DFT results

[DFT (r2SCAN)] amorphous HfO2 with 6.7 OH per nm², then modified (added HF: 0.8 per nm²), recoil ejection of F from the surface, F coordinated to 1 Hf of the surface, topmost atom 0.48 Å higher, F kicked straight out along the normal, lateral cell area 1.19 nm², 0 K (remark: a learned potential made the glass; on a coarse k-mesh that may miss the band edges): computed bandgap (E_g) of the slab model before recoil momentum is imparted = 4.37 eV
[DFT (r2SCAN)] reconstructed, unterminated monoclinic ZrO2 (001), recoil ejection of O from the surface, O sitting 1.62 Å below the top atom, 3-fold coordinated to substrate Zr, kicked straight out along the normal, lateral cell area 1.07 nm², 0 K (remark: on a coarse k-mesh that may miss the band edges): computed bandgap (E_g) of the slab model before recoil momentum is imparted = 4.03 eV
[DFT (r2SCAN)] initially bare Ge(100), with buckled dimers (p(2×2)), then modified (added Cl: 12.5 per nm²), recoil ejection of Cl from the surface, kick along the outward normal to the Cl atom, which has 1 Cl-Ge bond to the surface and is outermost, 1.28 nm² cell at 0 K (remark: on a coarse k-mesh that may miss the band edges): computed bandgap (E_g) of the slab model before recoil momentum is imparted = 1.50 eV